| formula | space group | system | method | remark | ΔE relative to the Imm2 configuration [meV atom⁻¹] |
|---|---|---|---|---|---|
| Pb2SnSTe2 | C2/c | - | r2SCAN | - | 2.443 |
| Cd3S2Te | Cm | Cm order | B1WC | doubtful: it includes the strain energy of another functional's geometry | -0.010 |
| Mg2HgCd2S4Se | C2 | C2 ordered phase, 50% dissimilar pairs | r2SCAN | - | 6.943 |
| CrNbHfN3 | C2/c | - | HSE06 | doubtful: it includes the strain energy of another functional's geometry | -17.74 |
| PtPd2Y3Li3Si3 | Cm | ordered, space group Cm | HSE06 | doubtful: it includes the strain energy of another functional's geometry | -0.095 |
| Ge2SnSSe2 | C2 | C2 ordered phase, 50% dissimilar pairs | PET-OMAD-S (machine-learned potential) | - | -1.593 |
| Al5P2AsSb2 | P1 | - | TPSS | doubtful: it includes the strain energy of another functional's geometry | -10.03 |
| In2AsPS6 | Pmmm | - | AM05 | doubtful: it includes the strain energy of another functional's geometry | 1.599 |
| ordered PbSe0.75Te0.25 | Cmmm | - | r2SCAN | - | -6.806 |
| MoTi4GeSi2 | Cmmm | - | HSE06 | doubtful: it includes the strain energy of another functional's geometry | -68.93 |
| Sr4MgZn3Ge4 | Pmm2 | - | HSE06 | doubtful: it includes the strain energy of another functional's geometry | 0.640 |
| Zn2Cd2MgO5 | P1 | ordered, space group Cm | HSE06 | - | 6.576 |
| ordered WS0.5Se1.5 | Cm | - | HSE06+D3(BJ) | doubtful: it includes the strain energy of another functional's geometry | -1.258 |
| Ga5NiCoLa | C2/c | - | r²SCAN+rVV10 | doubtful: it includes the strain energy of another functional's geometry | -1.099 |
| Cu2SiSe3 | Cm | Cm ordered phase, 50% dissimilar pairs | WC | doubtful: it includes the strain energy of another functional's geometry | 82.95 |
| Ga2Al2InSb5 | Cc | - | HSE06 | - | -0.901 |
| RbKMg2BiSb | Aem2 | - | rMS-RPBEl | doubtful: it includes the strain energy of another functional's geometry | -0.254 |
| TcTlCsFCl5 | P4_2mc | - | LDA | doubtful: it includes the strain energy of another functional's geometry | -3.866 |
| Cd2RbCsSbAs | Amm2 | - | r²SCAN+SOC | doubtful: it includes the strain energy of another functional's geometry | -3.560 |